Calculations on Sr3HfTi2O9 (P4/mmm) with vdW-DF yield a directionally averaged hole effective mass (harmonic mean) of 1.465 mₑ.
Calculations on Sn2SSe3 (P-3m1) (uniaxial [1-100] strain of +2%) with PBE+D3(BJ) yield an electron effective mass of 0.29 mₑ.
Calculations on HfGe4SiN8 (C2/m) (uniaxial [001] strain of -0.75%) with PBEsol yield an electron effective mass of 0.23 mₑ.
With PBEsol, we obtain for MgCdSSe (R3m) (uniaxial [11-20] strain of +0.75%) a volume of 25.4 Å³ per atom.